We ran HSE06 hybrid DFT on ZrOTe (No. 129) (element: Li) and found that its average binding energy per Li atom in the voids is 0.71 eV, its average Li insertion potential vs. Li metal is 0.71 V, its relative volume change on filling with lithium is 5.6 % and its computed band gap after filling with lithium is 0.00 eV.
When Ti2CrB6 (No. 191) is calculated with r2SCAN meta-GGA (remark: the magnetic order is undecided), the net spin moment is 0.00 μB/atom.
When Y3ReC3 (No. 63) is calculated with r2SCAN meta-GGA, the ρ_calc is 6.91 g/cm3, the formation energy with respect to competing phases is -10 meV atom⁻¹, the E_coh is 6.64 eV per atom and the electronic DOS g(EF) is 0.40 per eV per atom.
When a N(i) center in Hf4CN3 (No. 166) is calculated with r2SCAN meta-GGA, the interstitial nitrogen binding energy is -2.00 eV, the change in cell volume induced by one extra nitrogen atom is 13.5 Å^3 and the total magnetic moment of the cell with one extra N atom relative to the pristine cell is 0.00 Bohr magnetons.